When the (11-24) facet of hexagonal La1 P1 (space group P6_3/mmc) is calculated with r²SCAN, the E_surf is 0.83 J/m². When the (302) surface of CaSc2O4 (space group Pnma) is calculated with r²SCAN+rVV10, the E_surf is 1.60 J/m². We ran r²SCAN on the (112) facet of orthorhombic N2 Ta1 Zr3 (space group Cmcm) and found that its E_surf is 2.36 J/m². When the (011) facet of orthorhombic Al1 B1 Mg1 O4 (space group Pnma) is calculated with r²SCAN, the E_surf is 1.56 J/m². We ran r²SCAN on the (0001) surface of Ru3Rh (space group P-3m1) and found that its E_surf is 2.14 J/m². When the (111) facet of cubic Cd1 Cu4 Tb1 (space group F-43m) is calculated with r²SCAN, the E_surf is 1.48 J/m². When the (010) facet of monoclinic B3 C2 N2 Na1 (space group Pm) is calculated with r²SCAN+rVV10, the E_surf is 0.32 J/m². We ran r²SCAN on the (11-20) surface of NbMnCo3Si (space group R3m) and found that its E_surf is 2.46 J/m². When the (201) surface of Se8S (space group C2) is calculated with r²SCAN+rVV10, the E_surf is 0.22 J/m². We ran r²SCAN on the (112) facet of orthorhombic N2 Th1 Ti1 (space group Pnma) and found that its E_surf is 1.58 J/m². When the (101) surface of Y2BiScS6 (space group Ibca) is calculated with r²SCAN, the E_surf is 0.59 J/m². We ran r²SCAN+rVV10 on the (01-13) surface of LiSn2Te3 (space group P-3m1) and found that its E_surf is 0.38 J/m².